formula; space group; system; functional; remark; result
tetragonal AgAu2Mg2; P4/mbm; neutral magnesium-on-silver antisite, 30-atom supercell, referenced to the pure elements; PET-OMat-S (machine-learned potential); -; E_f -0.6 eV
tetragonal SnInZn2Ba; P4/nmm; -; PET-OMAD-S (machine-learned potential); -; "C44 7.17 GPa; isotropic Poisson ratio (VRH) 0.356; polycrystalline longitudinal sound velocity 3.124 km/s; speed of sound (shear waves, polycrystal) 1.478 km/s; elastic Debye temperature θ_D 170.6 K"
MgBe2P2; P-3m1; -; PBEsol; -; cell volume per atom 14 Å3/atom
SrAg6F8; R-3; neutral Ag vacancy, 30-atom cell, from the pure elements; PBEsol; -; E_f 0.8 eV
trigonal Sn6CuAu2Ni3; P-31m; (10-10) surface, film 12.2 angstroms in thickness; N12; doubtful: it includes the strain energy of another functional's geometry; specific surface energy 1.0 J m-2
monoclinic Ga2InPSb2; Cm; (010) surface, film 8.5 angstroms in thickness; LDA; -; electron affinity (EA) 3.9 eV
Zn8S3Se3Te2; P3m1; neutral Zn vacancy (site 4 of 8), 48-atom cell; r2SCAN; doubtful: the moment doesn't fit the electron count, so bands are partly filled on this k-mesh; "calculated largest eigenvalue gap in the neighborhood of the Fermi level 0.967 eV; calculated energy gap between occupied and unoccupied states 0.000 eV"
tetragonal CoRuCaSi2; I-4m2; (100) surface, film 12.0 angstroms in thickness; PET-OMat-S (machine-learned potential); -; specific surface energy 1.8 J m-2
orthorhombic In2AgAu8; Immm; (001) surface, film 11.8 angstroms in thickness; r2SCAN; -; work function Φ 4.6 eV
Ti3SiO; Cmcm; -; LDA; -; electronic density of states near the Fermi level (within about 0.2 eV) 0.459 states/eV per atom
triclinic ordered WSnTe0.5S3.5; P1; -; rVV10; -; ΔH_f -0.4 eV/atom
rhombohedral TaZr3Se8; R-3m; -; PET-OMAD-S (machine-learned potential); doubtful: it includes the strain energy of another functional's geometry; ΔH_f -1.2 eV/atom
tetragonal Na2KAsS4; I-42m; neutral vacant arsenic site, 32 atoms/cell; DD-PBE0; -; "calculated largest eigenvalue gap in the neighborhood of the Fermi level 1.424 eV; calculated energy gap between occupied and unoccupied states 0.000 eV; net spin magnetic moment per cell 1 Bohr magnetons; maximum site-projected spin moment 0.147 Bohr magnetons"
KBiS2; P-3m1; (10-10) surface, 14.0 Å film; HSE06; doubtful: it includes the strain energy of another functional's geometry; specific surface energy 0.2 J m-2
Hf4CuZn; P4/mcc; neutral Cu vacancy, 24-atom cell, from the pure elements; BEEF-vdW; doubtful: it includes the strain energy of another functional's geometry; E_f 1.3 eV
tetragonal Sc2Y2Ge2N; I4/mmm; neutral yttrium-on-scandium antisite, 35-atom supercell, referenced to the pure elements; mBEEF; doubtful: it includes the strain energy of another functional's geometry; E_f 0.8 eV